Calculated properties

Pb4Ge7C5 in Pm / DFT (r2SCAN) / average Pb-site bond length (first coordination sphere) 3.084 Å
Pb3SrTa2O9 in P-3m1 / hybrid DFT (HSE06) (remark: doubtful: two programs disagree under PBEsol) / average Pb-site bond length (first coordination sphere) 2.828 Å